Computed values

Q: What does PBEsol give for hexagonal Zr2PtPdSi2 (space group P-6m2)?
A: The lowest Γ-point phonon frequency excluding acoustic modes (imaginary reported as negative) is -198.9 cm⁻¹.

Task: estimate the HSE06 result for Au3In (space group Pmmn).
Answer: lowest Γ-point phonon frequency excluding acoustic modes (imaginary reported as negative) 46.95 cm⁻¹

Task: estimate the HSE06 result for tetragonal Cs2MgH4 (space group I4/mmm) (-1.6% uniaxial strain along [100]).
Answer: lowest Γ-point phonon frequency excluding acoustic modes (imaginary reported as negative) 60.83 cm⁻¹

Task: estimate the SevenNet-l3i5 (machine-learned potential) result for tetragonal YSeF (space group P4/nmm).
Answer: lowest Γ-point phonon frequency excluding acoustic modes (imaginary reported as negative) -107.3 cm⁻¹

Task: estimate the PET-MAD-S 1.6 (machine-learned potential) result for FrKAg2Te2 (space group P-3m1).
Answer: lowest Γ-point phonon frequency excluding acoustic modes (imaginary reported as negative) 32.39 cm⁻¹

Task: estimate the r2SCAN+D3(BJ) result for orthorhombic BaHN (space group Pnma).
Answer: lowest Γ-point phonon frequency excluding acoustic modes (imaginary reported as negative) 47.86 cm⁻¹, average high-frequency dielectric constant 4.517 and direction-averaged n(0) 2.125

Q: What does HSE06 give for monoclinic ordered Mg0.25Zn0.75Te0.25Se0.75 (space group Pm)?
A: The lowest Γ-point phonon frequency excluding acoustic modes (imaginary reported as negative) is 53.47 cm⁻¹.

Task: estimate the HSE06 result for rhombohedral ordered Al0.8Ga0.2N (space group R-3m).
Answer: lowest Γ-point phonon frequency excluding acoustic modes (imaginary reported as negative) 140.2 cm⁻¹

Q: What does SevenNet-0 (machine-learned potential) give for tetragonal La2GaNiB2N2 (space group P-4m2)?
A: The lowest Γ-point phonon frequency excluding acoustic modes (imaginary reported as negative) is 93.09 cm⁻¹.

Task: estimate the PBEsol+U result for Cu3N (space group Pm-3m) (+0.8% biaxial strain in the (110) plane).
Answer: lowest Γ-point phonon frequency excluding acoustic modes (imaginary reported as negative) 87.18 cm⁻¹

Q: What does GFN1-xTB (tight binding) give for tetragonal ordered AlP0.5As0.25Sb0.25 (space group I-4)?
A: The lowest Γ-point phonon frequency excluding acoustic modes (imaginary reported as negative) is 60.47 cm⁻¹.

Q: What does PBEsol give for rhombohedral Al4BP5 (space group R3m) (on the lattice of Al4BAs5)?
A: The lowest Γ-point phonon frequency excluding acoustic modes (imaginary reported as negative) is 77.24 cm⁻¹.

Q: What does r2SCAN give for trigonal KGaO2 (space group P-3m1)?
A: The lowest Γ-point phonon frequency excluding acoustic modes (imaginary reported as negative) is 91.97 cm⁻¹, the average lattice thermal conductivity at 300 K is 10.76 W/mK, the phonon thermal conductivity perpendicular to the c-axis at 300 K is 11.60 W/mK, the c-axis lattice thermal conductivity at 300 K is 9.101 W/mK and the lattice thermal conductivity (κxx + κyy + κzz)/3 at 300 K with one isotope per element is 10.86 W/mK.

Q: What does PBEsol give for triclinic ordered GaSbTe0.5S1.5Se (space group P1) (on the lattice of Ga2Al2TeS3Se2)?
A: The lowest Γ-point phonon frequency excluding acoustic modes (imaginary reported as negative) is 30.99 cm⁻¹.

Task: estimate the HSE06 result for Ruddlesden–Popper Cs3Cd2Cl7.
Answer: lowest Γ-point phonon frequency excluding acoustic modes (imaginary reported as negative) 27.57 cm⁻¹

Q: What does HSE06 give for cubic MgZrAuAg (space group F-43m)?
A: The lowest Γ-point phonon frequency excluding acoustic modes (imaginary reported as negative) is 81.92 cm⁻¹.